crystal, symmetry, case, method, remark, result
monoclinic Pd6Ag3Ge, "P2_1/m, No. 11", -, r²SCAN, -, bulk modulus B 141 GPa
cubic HfPtSi, "F-43m, No. 216", -, r²SCAN, -, enthalpy of formation -1.1 eV per atom
orthorhombic Ag8GeS6, "Pna2_1, No. 33", (100) slab, the study of adsorption in HSE06 (starting from r2SCAN's structures), -, CO adsorption energy (HSE06) -0.24 eV
orthorhombic BiInTe, "Pnma, No. 62", (101) slab, r2SCAN+rVV10, -, γ_surf 0.5 J/m²
cubic WRu2Be, "Fm-3m, No. 225", element: Be, "r2SCAN, harmonic", -, RMS displacement of Be along one axis at 298 K (r2SCAN) 0.091 Å
cubic CaCu3Mn2Ru2O12, "Pn-3, No. 201", -, r²SCAN, the magnetic order is undecided, magnetic moment 0.2 Bohr magnetons per atom
rhombohedral ZrTi2C2, "R-3m, No. 166", (01-18) slab, r²SCAN, -, γ_surf 1.9 J/m²
wurtzite GaN, "P6_3mc, No. 186", Al at an interstitial site, a hydrogen-like model (on r2SCAN's band mass), a hydrogen-like estimate, donor CTL below the CB minimum 0.03 eV
orthorhombic C5H3O5N3, "Pna2_1, No. 33", -, r2SCAN+rVV10, -, theoretical density 1.95 g/cm^3; E_compound − E_competing phases 563 meV atom⁻¹; energy of cohesion 4.87 eV per atom
rhombohedral Bi2MgSnO6, "R3, No. 146", -, HSE06, -, calculated direct band gap 4.43 eV; calculated Eg^SOC 3.72 eV
Gd3Pd2In3, P-62m, -, r²SCAN, -, average volume per atom 24 Å3/atom
monoclinic Nb5In2, "C2/m, No. 12", -, r2SCAN+rVV10, -, theoretical density 8.75 g/cm^3; E_compound − E_competing phases 56 meV atom⁻¹; energy of cohesion 5.64 eV per atom; DOS at EF 0.87 per eV per atom
orthorhombic Ir2GaB, "Cmcm, No. 63", -, HSE06, -, calculated band-gap energy 0.0 eV
orthorhombic NaBaCa, "Imma, No. 74", -, r2SCAN+rVV10, -, degree of elongation of the equilibrium particle shape 1.05; flatness of the minimum-surface-energy crystal shape 1.024; area fraction of the dominant facet family in the Wulff shape 23 %; weighted surface energy of the Wulff shape 0.42 J/m²; formation energy of a 5 nm nanoparticle 0.179 eV per atom; degree of sphericity of the equilibrium crystal habit 0.97
MgMnO3, R-3, -, r2SCAN+U, without LO-TO splitting, top zone-centre optical mode 689 cm^-1
Hf14ZrTcO32, P1, -, r²SCAN, the magnetic order is undecided, maximum on-site magnetic moment 1.67 μB; μ_0M_s 0.06 T; energy of the lowest non-ferromagnetic order relative to the ferromagnetic state 0.0 meV per magnetic atom